Q: What does SevenNet-l3i5 (machine-learned potential) give for ScHfZr3AlN2 (P3m1)?
A: The ΔEf is -1.0 eV/atom.

Q: What does DFT (PBEsol) give for Ag3InBi2O6 (#12)?
A: The ΔEf is -0.9 eV/atom.

Task: estimate the DFT (PBEsol) result for Al4N3P (#156).
Answer: N(E) within ~0.2 eV of EF 0.062 states/eV per atom, shear modulus (VRH average) 72.31 GPa, E_Hill 187.0 GPa, elastic constant C11 250.1 GPa, elastic constant C12 96.84 GPa and elastic constant C13 97.01 GPa

Task: estimate the DFT-LDA result for ordered Hg0.5Zn0.5F2 (#65).
Answer: atomic volume 13 Å³ per atom